Computed values

| formula | system | theory | remark | result |
|---|---|---|---|---|
| m-ZrO<sub>2</sub>(-111), clean surface | etch step CHF3(g) → CHF2 (on 1 O and 1 Zr) + F (on 2 Zr) (CHF3 breaking its C-F bond), in-plane supercell area: 1.33 nm2 | r²SCAN+rVV10 | not checked against measurements | binding energy of the reactant on the surface before reaction (negative if bound) -0.73 eV; E(product) − E(separated reactants) -2.46 eV |
| (100) surface of HfF<sub>4</sub> | ligand transfer F* + HCl → Cl* + HF, which hands Cl to a top Hf atom (originally bonded to 6 F), in-plane supercell area: 1.52 nm2 | r²SCAN+rVV10 | not checked against measurements | binding energy of the reactant on the surface before reaction (negative if bound) -0.72 eV; ΔE<sub>rxn</sub> (separated reactants → separated products) 0.24 eV; reaction energy from the separated reactants to the adsorbed products, before desorption -0.32 eV; E<sub>des</sub> of the gaseous product 0.56 eV |
| Br-terminated Ge(111) | reaction H(g) + Br* → HBr(g) (abstraction by a radical) at a surface Ge atom, 1.25 nm² simulation cell | rev-vdW-DF2//r²SCAN+rVV10 | not checked against measurements | pre-reaction adsorption energy, negative when bound -0.08 eV; ΔE<sub>rxn</sub> from the separated reactants to the separated products -0.99 eV; reaction energy from separated reactants to adsorbed products, before desorption -1.35 eV; product desorption energy 0.36 eV |
| clean surface of amorphous InGaZnO<sub>4</sub> | etch step *GaF2 + HF(g) → *GaF2-F + H (on 1 O) (HF splitting its H-F bond; once the site has reacted with 2 HF), in-plane supercell area: 1.16 nm2 | r²SCAN+rVV10 | not checked against measurements; one patch of a glass that a learned potential made | binding energy of the reactant on the surface before reaction (negative if bound) -0.56 eV |
| bare Ir(111) | reaction MoO2Cl2 → MoOCl2* + O* (dissociative adsorption), 1.02 nm² cell | rev-vdW-DF2//r²SCAN+rVV10 | not checked against measurements | pre-reaction adsorption energy, negative when bound -1.01 eV; energy of the product relative to the separated reactants -1.03 eV; ΔE<sub>rxn</sub> from the separated reactants to the product, at the most favourable site found -1.09 eV |
| a-SiO<sub>2</sub> with F at an areal density of 4.1 × 10¹⁴ cm⁻² | etch step (*O)2SiF2 + CH3F(g) → (*O)SiF3 + *OCH3 (CH3F breaking the Si-O back bond), site: Si, initial bonds: F 1.56 Å, F 1.58 Å, O 1.60 Å, O 1.61 Å, bond broken: 1.61 Å, cell area: 1.45 nm² | HSE06-D3(BJ)//r²SCAN+rVV10 | not checked against measurements; one patch of a glass that a learned potential made; one site of one small amorphous model; the surface is metastable, as it has a lower form | initial-state adsorption energy E<sub>ad</sub> (negative for binding) -0.30 eV; E(product) − E(separated reactants) -0.25 eV |
| NH<sub>2</sub>/H-terminated GaN(10-10), with one NH<sub>2</sub> per surface Ga and one H per surface N | reaction N-H* + MoO2Cl2 → N-MoO2Cl* + HCl (first ligand exchange), 0.99 nm² simulation cell | ωB97M-V//r²SCAN+rVV10 | not checked against measurements | pre-reaction adsorption energy, negative when bound -1.78 eV; ΔE<sub>rxn</sub> from the separated reactants to the separated products -0.25 eV; reaction energy at the most stable site found, from separated reactants to separated products -0.55 eV; reaction energy from separated reactants to adsorbed products, before desorption -1.58 eV; product desorption energy 1.33 eV |
| H-covered Si(001)-2×1 with unrebonded SB steps | reaction AsH3(g) + H* → AsH2* + H2(g) (exchange with a surface group; the two bonds swap partners) at a surface Si atom at a step's edge, 4.73 nm² cell | ωB97M-V//r²SCAN+rVV10 | not checked against measurements | pre-reaction adsorption energy, negative when bound -0.28 eV; ΔE<sub>rxn</sub> from the separated reactants to the separated products -0.27 eV; reaction energy from separated reactants to adsorbed products, before desorption -0.31 eV; product desorption energy 0.04 eV |